DFT results

Crystal	Symmetry	Theory	Result
WPdSi	P-62m	PBEsol	atomic volume 14.2 Å^3/atom
Be4TiV	F-43m	PBEsol	a-axis lattice constant 6.259 Å